compound	symmetry	system	functional	third-order anharmonic force in classically sampled thermal configurations as a percent of the harmonic force	4ph percentage of the scattering rate of heat-carrying modes	percentage of κ_lat carried by phonon coherences
diaspore (AlO(OH))	-	at 300 K	DFT-r2SCAN	13	4	1
SrGaAs	Pnma	at 300 K	r2SCAN+rVV10	21	5	5